Computed values

According to HSE06 hybrid DFT, a tin-vacancy complex in diamond (C) (charge -1, spin 1/2, about C2h symmetry, nucleus: C with 4 C at 1.51 to 1.55 Å, 1.51 Å from the atom with the most spin, mean of 4 alike) has an isotropic ¹³C hyperfine coupling a of -7.43 MHz, an axial ¹³C hyperfine coupling b (A∥ = a + 2b) of 0.50 MHz, a net spin on the atom (in its Voronoi cell) of -0.001 electrons, a net s spin on the atom (in its PAW sphere) of -0.001 electrons and a net p spin on the atom (in its PAW sphere) of -0.004 electrons.
At the PBEsol on HSE06 geometries level, chlorine incorporated on the carbon sublattice paired with phosphorus incorporated on the silicon sublattice in 4H-SiC (4H polytype, charge +1, spin 1/2, on the hexagonal site of C and the hexagonal site of Si, about Cs symmetry, nucleus: C with 4 Si at 1.88 to 1.90 Å, 4.4 Å from the atom with the most spin) shows an isotropic ¹³C hyperfine coupling a of 21.5 MHz, an axial ¹³C hyperfine coupling b (A∥ = a + 2b) of 1.28 MHz and a net spin on the atom (in its Voronoi cell) of 0.014 electrons.